Simulation summary

At the r2SCAN+rVV10 level, a C atom (in C10H9ClHf; bonded to 2 C and Hf, and to 2 Mo of the surface) of reacted HfCp2Cl2 (split into C10H9ClHf (on Mo), H (on Mo) and Cl (on Mo)) on Mo(110) (clean surface) (coverage 0.89 × 10¹⁴ cm⁻²) (remark: other products may be lower) shows a smallest bond length d(C–C) of 1.44 Å, a longest C–C bond length of 1.45 Å, a C-Hf bond distance of 2.63 Å, a length of the shortest bond from carbon to surface molybdenum of 2.22 Å, a d_max(C–Mo_surf) of 2.47 Å and a z coordinate relative to the highest non-hydrogen atom of the slab without adsorbate of 1.9 Å.
According to r2SCAN+rVV10, a C atom (in a molecule with no bond to the surface; bonded to 2 C and F; one of 2 alike) of intact adsorbed hexafluorobutadiene on a-SiO2 functionalized with OH at 4.1 groups/nm² (coverage 0.69 × 10¹⁴ cm⁻²) (remark: one small patch, and a learned potential made the glass; the surface is metastable, as it has a lower form) has a smallest bond length d(C–C) of 1.33 Å, a longest C–C bond length of 1.43 Å, a C-F bond distance of 1.36 Å and a z coordinate relative to the highest non-hydrogen atom of the slab without adsorbate of -0.6 Å.